According to r²SCAN+rVV10, the reaction Ga(CH3)3(g) + H* → Ga(CH3)2* + CH4(g) (exchange with a surface group; the two bonds swap partners) at a surface Si atom on (2×1) phase of H-capped Si(001) (computational cell spanning 2.36 nm^2) (remark: not checked against measurements) has an E_ads before reaction (negative = bound) of -0.45 eV, a reaction energy with reactants and products at infinite separation of -0.94 eV, a ΔE (separated reactants → adsorbed products, before desorption) of -1.11 eV and an E_des of the gas-phase product of 0.18 eV.
At the HSE06-D3(BJ)//r²SCAN+rVV10 level, the reaction O-WF5* + H2O2 → O-WF4(OOH)* + HF (co-reactant's ligand exchange; following O-H* + WF6 → O-WF5* + HF; the grafted W is bonded to one O of the surface) on alpha-cristobalite SiO2 (101) surface, single silanol coverage 4.9 /nm² (1.63 nm² simulation cell) (remark: not checked against measurements) shows a reactant adsorption energy (negative if bound) of -0.73 eV, an energy of the separated products relative to the separated reactants of 0.31 eV, an energy of reaction from isolated reactants to isolated products, at the best site identified of -0.05 eV, a reaction energy ΔE, separated reactants → adsorbed products (before desorption) of 0.29 eV and a desorption energy of the gas-phase product of 0.02 eV.